Computed values

compound & space group & system & method & remark & result \\
\hline
monoclinic hafnium oxide & P2$_{1}$/c & Sr$_\text{Hf}$-Nb$_\text{Hf}$, charge -2, spin 1/2, about C1 symmetry, nucleus: O with 3 Hf at 2.06 to 2.31 Å and 1 Nb at 2.32 Å, 2.32 Å from the atom with the most spin & r2SCAN on HSE06 geometries & the sign means little, as η is near 1 & quadrupole coupling eQVzz/h of ¹⁷O 1.12 MHz \\
alpha-alumina & - & Cd$_\text{Al}$ defect, charge 0, spin 1/2, about C1 symmetry, nucleus: O with 3 Al at 1.82 to 1.95 Å and 1 Cd at 2.23 Å, 2.67 Å from the atom with the most spin & HSE06 & the sign means little, as η is near 1 & quadrupole coupling eQVzz/h of ¹⁷O 1.83 MHz; field-gradient asymmetry η 0.93 \\